According to r²SCAN, La2RhSe (R-3m) has a density of states within about 0.4 eV of the Fermi energy of 0.528 states/eV per atom.